Computed values

indium(I) fluoride (InF) (space group Fm-3m) by DFT-HSE06 → calculated bandgap 1.46 eV
ordered K1.5Na0.5TeO3 (space group P-3), under biaxial strain of -3.6% in the (0001) plane by DFT-PBEsol → lattice parameter along the a axis 5.877 Å, lattice parameter c 6.798 Å, crystal density 4.013 g/cm3, average nearest-neighbour interatomic distance 2.109 Å, shortest Te nearest-neighbour distance 1.865 Å, d_max from Te to its first coordination shell 1.865 Å
SnHf3O8 (space group P3m1), +1.5% biaxial strain in the (0001) plane by CHGNet 0.3.0+D3(BJ) (machine-learned potential) → mean atomic volume 30.1 Å³ per atom
Ba2TiSnO6 (barium titanium tin oxide) (space group Pmm2) by DFT-r2SCAN (remark: doubtful: it includes the strain energy of another functional's geometry) → formation energy from the elements -2.94 eV atom⁻¹
SrCdRuO4 (strontium cadmium ruthenium oxide) (space group I4mm) by DFT-PBEsol (remark: doubtful) → magnetization M 0.03 μB/atom
TiO2 (space group P6222) by SevenNet-0 (machine-learned potential) → relative energy vs. the P3121 polymorph 1.70 meV atom⁻¹
RbInTe2 (rubidium indium telluride) (space group I4/mcm) by DFT (LDA) → orientationally averaged effective hole mass (harmonic average) 0.675 mₑ
Lu4AlNbO10 (lutetium aluminum niobium oxide) (space group Cc) by DFT-r2SCAN (remark: doubtful: it includes the strain energy of another functional's geometry) → formation energy from the elements -3.49 eV atom⁻¹